At the PET-OMat-S (machine-learned potential) level, CrFe5Al2 (I4/mmm, no. 139) shows a formation enthalpy of -0.2 eV per atom.
At the r2SCAN level, KAgTlAlS4 (I-4) shows an electron effective mass of 0.30 m₀.
According to HSE06+BSE, PbGeS2O8 (R-3m) (on the lattice of BaGeS2O8) has an index of refraction at 589 nm (excitons included) of 2.107.
According to r2SCAN, Ta4C3P (R-3m) (on the lattice of Zr4C3P) has a density of states N(E) averaged over approximately E_F ± 0.2 eV of 0.409 states/eV per atom, a modulus of rigidity (Hill average) of 76.41 GPa, a modulus of elasticity (Hill average) of 192.4 GPa, an elastic stiffness c11 of 253.0 GPa, an elastic stiffness c12 of 64.62 GPa and an elastic stiffness c13 of 70.99 GPa.
At the r2SCAN level, La5Ag4Cd (P4/mmm, no. 123) shows a mean atomic volume of 28 Å³/atom.
At the r2SCAN level, BAl4P4As (I-4) shows a theoretical direct gap E_g,dir of 2.124 eV.
According to PET-OMat-S (machine-learned potential), Ag2CuIn9 (C2/m, no. 12) (remark: doubtful: it relaxed to a cell whose proportions differ from the given one's by over 8%; without LO-TO splitting) has a highest optical phonon frequency at Γ of 155 cm^-1.
According to HSE06+D3(BJ), C16H16N2S4 (P-1, no. 2) (remark: doubtful) has an electron effective mass of 3.71 m₀.